Calculated properties

crystal & space group & system & functional & remark & result \\
\hline
KAuTe2 & P4/mbm & (100) surface, 4.0 Å film & DFT (LDA) & - & EA 4.30 eV \\
As1 Ba1 Cu1 & I41md & (110) slab, 7.8 Å film & rev-vdW-DF2 & - & EA 3.22 eV \\
Hf2GeSb & R3m & Ga substituting for Sb, 1 in 13 & r2SCAN+SOC & - & density of states within about 0.4 eV of the Fermi energy 0.507 states/eV per atom \\
S4 Sn1 Te1 & Pmn21 & Ga_Te center, 1 in 4 & HSE06+D3(BJ) & doubtful & theoretical largest E_g near the Fermi energy 0.948 eV; total spin magnetic moment of the cell 0.000 μ_B; maximum local spin moment 0.000 μ_B \\
Ti5Fe4Ga & P4/mmm & (101) surface, 8.6 Å film & DFT-r2SCAN & - & mean nearest-neighbour (NN) spacing 2.454 angstrom; slab thickness between the outermost nuclei 7.688 angstrom; shortest interatomic contact 2.284 angstrom \\
C1 Mo2 N1 Ta2 & P-3m1 & - & HSE03+SOC & - & theoretical VBM–CBM gap 0.00 eV \\
Sc5AuAl4 & P4/mmm & (110) surface, 9.5 Å film & r2SCAN+SOC & - & theoretical VBM–CBM gap 0.00 eV \\
Sb8 Sc3 Y5 & R-3m & - & SCAN+rVV10 & - & theoretical energy separation between the highest filled and lowest empty states 0.000 eV \\
I6 Na2 Sn1 Sr1 & R3 & Vac_Sr× center, 40-atom cell & BEEF-vdW & - & total spin magnetic moment of the cell 2 μ_B; maximum local spin moment 0.122 μ_B \\
MnNiS4 & Imma & - & DFT-r2SCAN & not the ground state & density of states within about 0.4 eV of the Fermi energy 0.257 states/eV per atom; spin polarization near the Fermi level -6.46 %; maximum local spin moment 3.040 μ_B \\
Au1 Ti1 Tl1 & F-43m & - & PET-OMat-S+D3(BJ) (machine-learned potential) & - & isotropic shear modulus μ (Hill approximation) 36.29 GPa; Young's modulus (Voigt–Reuss–Hill average) 97.70 GPa; second-order elastic constant C11 138.8 GPa; second-order elastic constant C12 89.43 GPa; second-order elastic constant C44 46.97 GPa; Poisson's ratio ν_H in the Hill approximation 0.346 \\
Mo2 N3 Zr1 & P63/mcm & B_N center, 5.56% B & HISS & doubtful: the cell isn't fully relaxed & density of states within about 0.4 eV of the Fermi energy 0.307 states/eV per atom \\
Co2 N2 Sr1 & I4/mcm & (101) slab, 12.1 Å film & DFT-r2SCAN & - & surface energy σ 1.26 J/m2 \\
Zr8CN7 & P4/mmm & neutral N vacancy (site 4 of 4), 32-atom cell, from the pure elements & DFT-r2SCAN & - & defect formation enthalpy ΔH_f 3.50 eV \\
Al1 Bi4 H4 In3 Rb4 & P3m1 & - & DFT-PBEsol & - & formation energy from the elements -0.23 eV/atom \\
Hg2 Si1 Te4 & I-42m & Vac_Si× center, 35-atom cell, from the pure elements & DFT-HSE06 & doubtful: it includes the strain energy of another functional's geometry & defect formation enthalpy ΔH_f 3.70 eV \\
Ru6 Ta1 Ti1 & P4/mmm & Ta_Ru× center (next to 8 Ru and 4 Ti), 32-atom cell, from the pure elements & PET-OMat-S (machine-learned potential) & - & defect formation enthalpy ΔH_f -0.87 eV \\
post-perovskite NaZnF3 & Cmcm & neutral Na vacancy, 30-atom cell & SCAN+rVV10 & doubtful & total spin magnetic moment of the cell 1 μ_B \\
RuFeRhGa & F-43m & - & WC & doubtful: it includes the strain energy of another functional's geometry & formation energy from the elements -0.27 eV/atom \\
Nb1 O4 V1 & I41/a & - & HISS & - & theoretical VBM–CBM gap 3.43 eV \\
Nb6 Pt1 V1 & I4/mmm & neutral vanadium-on-Nb antisite (next to 12 Nb, 1 Pt and 1 V), 32-atom cell, from the pure elements & r2SCAN+SOC & - & defect formation enthalpy ΔH_f 0.11 eV \\
Ge1 Mg2 N4 Si1 & Pmn21 & - & DFT-r2SCAN & doubtful & orientationally averaged effective hole mass (harmonic average) 1.430 m0 \\
Ge1 Mn1 Ta1 & P-62m & Nb_Ta center, 1 in 9 & DFT-PBEsol & doubtful & cell parameter a 6.435 angstrom; c lattice constant 3.544 angstrom; average nearest-neighbor distance at the 11-coordinate dopant site 2.774 angstrom; ΔV_atom/V_atom 0.952 % \\
Au5 Pt1 Zn2 & R-3m & far pair & DFT-r2SCAN & doubtful & E(pair) − E(isolated defects) -0.213 eV \\